Calculated properties

| formula | symmetry | method | near-Fermi-level density of states (DOS, window half-width ≈ 0.4 eV) [states/eV per atom] |
|---|---|---|---|
| rhombohedral Sc<sub>2</sub>GeSe | #166 | DFT (LDA) | 0.276 |
| cubic LiMgPtSb | #216 | DFT-PBEsol | 0.152 |